Computed values

| Compound | Case | Method | Calculated gap between the highest occupied and lowest unoccupied levels of the unreacted thin slab (surface states included) [eV] | E_HOMO (slab, vs. vacuum, before reaction) [eV] | E_LUMO − E_vac of the slab before reaction [eV] | Calculated thin-slab band gap including surface states after the reaction and removal of any gaseous product [eV] | Highest occupied orbital energy E_HOMO of the reacted slab (vacuum level at zero, any gaseous product desorbed) [eV] | Lowest unoccupied eigenvalue of the final-state slab (E_vac = 0, any gas-phase product removed) [eV] |
|---|---|---|---|---|---|---|---|---|
| (101) surface of α-cristobalite SiO2 with 4.9 Q³ silanols per nm² | reaction O-H* + Si(OMe)4 + NH3 → O-Si(OMe)3* + MeOH + NH3 (first ligand exchange), in-plane supercell area of 1.63 nm² | HSE06-D3(BJ)//r2SCAN+rVV10 | 7.75 | -9.20 | -1.44 | 7.41 | -8.13 | -0.72 |